DFT results

Q: What does PBEsol give for TaNbCo6 (P4/mmm) (+4.5% uniaxial strain along [001])?
A: The mean lateral strain ε_lat is -1.328 %.

Q: What does PBE give for Ge3Si3N8 (P-6) (+1% [0001] uniaxial strain)?
A: The mean lateral strain ε_lat is -0.196 %.